DFT results

compound & space group & theory & remark & static relative permittivity \\
\hline
TlGaCl2F4 & C2/m & PBEsol & doubtful & 11.2 \\